Simulation summary

V3CuAg [Cmcm]; r²SCAN; mean distance from Cu to its 13 nearest neighbours: 2.795 Å